DFT results

An O atom (bonded to 2 Ga and 2 Zn; 2.83 Å from the defect) at an O vacancy (charge 0; the missing O was bonded to 1 In, 1 Ga and 1 Zn; nearest metals Ga at 1.7 Å, Zn at 1.7 Å, In at 2.2 Å, In at 3.0 Å and Zn at 3.3 Å) in amorphous In-Ga-Zn oxide (In:Ga:Zn = 2:1:3) was studied in LAK on r²SCAN geometries (remark: such values missed their lab check; a learned potential made the glass), where its C_Q(¹⁷O) equals 1.60 MHz.
An Al dopant on a Si site next to a F dopant on an O site (AlSi–FO) in hafnium(IV) silicate (I41/amd) (ground-state configuration in each charge state) was studied in HSE (remark: the supercell may bias an open shell's anisotropy; not checked against measurements), where its rate of change of the formation energy with equibiaxial tensile strain in (001), charge +1, Fermi level at the top of the valence band equals -46 meV/%, its dE_f/dε for uniaxial stress ∥ [100] (ε > 0 in tension, q = +1, EF = E_VBM, min. over orientations) equals -24 meV/% and its max ∂E_form/∂ε for [100] uniaxial stress, tension positive, maximum taken over orientations, charge state q = +1, εF = VBM equals -20 meV/%.